We ran rev-vdW-DF2//r²SCAN+rVV10 on a full inhibitor layer of pivalic acid (bound by tBuCOOH + NH2* → C5H9O2* + NH3) on amorphous Si3N4 film surface with NH2 and NH site densities of 4.3 and 4.3 nm⁻², respectively (inhibitor coverage 3.4 nm⁻² (molecules), 1.16 nm² cell) (remark: r2SCAN+rVV10 missed its lab check on layers' densities and losses; one patch of a glass that a learned potential made; the slab has a lower form) and found that its average reaction energy per molecule is -0.55 eV and its reaction energy of putting back the most weakly held molecule is -0.25 eV.

When the reaction MoO2Cl2 → MoO2Cl* + Cl* at a full inhibitor layer of pyridine (bound by pyridine → C5H4N* + ½ H2; 4.7 per nm²) on clean W(110) (at a gas pressure of 10 Pa, in a 1.48 nm² simulation cell) is calculated with transition-state theory on optB88-vdW//r²SCAN+rVV10 (remark: not checked against measurements; from a constrained structure, not a true saddle; the adsorbed precursor is ionized, so this holds only at about one per cell; the inhibitors move aside, over an unknown barrier; the top may be a constrained point on the way into the layer; with estimated vibrations), the log k (base 10, k in s⁻¹) for the surface reaction from the adsorbed state at 400 °C is 3.1.

We ran DFT-r2SCAN on a freestanding 0.68 nm (110) film of molybdenum disilicide (MoSi2) (I4/mmm) (thickness: 3 atomic layers, adsorbate: H (ordered, top side only), coverage: 5.6 atoms/nm²) (remark: not checked against measurements) and found that its hydrogen adsorption energy ΔE_ads per adatom (referenced to ½ H2, negative if favorable, without zero-point correction) is -0.11 eV.

When aqueous-phase scission of the silicon–germanium bond in SiH3-GeH3 (a molecular model for SiGe) by the OH⁻ ion (associative attack at 1 molar etchant, with 3 more water molecules included explicitly) is calculated with PBE0-D3(BJ)/SMD//B3LYP-D4 (remark: this method missed its lab check), the complexation free energy at 25 °C (reactant complex minus separated reactants) is 31.7 kJ mol⁻¹, the activation free energy from the separated reactants to the first transition state (Si–O bond formation) at 25 °C is 55.5 kJ mol⁻¹, the free-energy difference at 25 °C (first intermediate, an adduct, minus separated reactants) is 23.6 kJ mol⁻¹, the second-intermediate free energy referenced to the free reactants (bond broken, entering group bonded to the centre, 25 °C) is 15.1 kJ mol⁻¹, the free energy of the H-transfer transition state TS3 relative to the isolated reactants at 25 °C is 17.1 kJ mol⁻¹ and the product-complex free energy at 25 °C, referenced to the free reactants is -50.5 kJ mol⁻¹.

When an In atom (neighbours O at 2.06, 2.09, 2.16, 2.17, 2.27 and 2.29 Å; nearest metal Ga at 2.92 Å; 6.08 Å from the defect) at an O vacancy holding one H (charge 0; as H on metal; the missing O was bonded to 3 Ga; nearest metals Ga at 1.8 Å, Ga at 2.1 Å, Ga at 2.3 Å, Ga at 3.2 Å and Ga at 3.3 Å) in amorphous oxide of In and Ga in the atomic ratio 1:5 is calculated with DFT-r2SCAN (remark: not checked against measurements; a learned potential made the glass; it may ionize in a larger cell; this method's Ga and In couplings were 30 to 70% too small in two measured radicals; the isotropic part lacks core polarization; this form is never the stable one in HSE06), the Fermi contact term for ¹¹⁵In is 67.1 MHz, the ¹¹⁵In hyperfine coupling tensor principal component (smallest in magnitude) is 66.2 MHz, the ¹¹⁵In HFCC (intermediate-magnitude principal component) is 66.6 MHz and the ¹¹⁵In A-tensor principal value (largest by absolute value) is 68.7 MHz.

We ran scalar-relativistic PBE0 on a pair of neutral Tc and Os atoms in vacuum (lowest state found, E(AB) − E(A) − E(B)) (remark: not checked against measurements; lacks spin-orbit coupling, which matters here) and found that its interatomic potential at 1.8 Å is -1.608 eV and its interatomic potential at 2 Å is -2.730 eV.

When the reaction C4H9S* → C4H8 + S* + H* at a full inhibitor layer of butanethiol (bound by BuSH + OH* → C4H9S* + H2O; 5.2 per nm²) on amorphous InGaZnO4 surface bearing 6.9 OH groups per nm² (1.16 nm² surface unit cell) is calculated with r²SCAN+rVV10 (remark: one patch of a glass that a learned potential made; other bonds change too; the slab has a lower form), the length of the H-O bond created by the reaction, measured in the product is 0.96 Å.

When the reaction [CH3O3S]* + Mo(CO)6 → [CH3O3S]Mo(CO)5* + CO at a full inhibitor layer of methanesulfonic acid (bound by MeSO3H + OH* → CH3SO3* + H2O; 3.4 per nm²) on amorphous SiO2 surface bearing 4.1 OH groups per nm² (at a gas pressure of 10 Pa, in a 1.45 nm² simulation cell) is calculated with transition-state theory on HSE06-D3(BJ)//r²SCAN+rVV10 (remark: not checked against measurements; one patch of a glass that a learned potential made; the slab has a lower form; with estimated vibrations), the log10 of the net rate per site in s⁻¹ at 150 °C, ignoring competing reactions is -10.8, the log10 of the net rate per site in s⁻¹ at 250 °C, ignoring competing reactions is -8.7 and the log10 of the net rate per site in s⁻¹ at 350 °C, ignoring competing reactions is -7.2.